Computed values

[DFT (r2SCAN)] LiNaKAs (Pmn21): elastic shear modulus = 10 GPa, Young's modulus (Y) = 24 GPa